clean Si(001)-(2×1) surface, band of the wag of AsH2 bonded to Si (one mode per cell) at the reacting site after the step AsH3(g) → AsH2* + H* (at the two atoms of one dimer (bare Si and bare Ge)), A_cell = 2.4 nm² by r2SCAN+rVV10 (remark: not checked against measurements; this method's intensities are noisy on Si and Ge, and weak ones by twofold or more; the product may have lower forms) → IR intensity per cell from the dynamic dipole normal to the surface 5.7 km/mol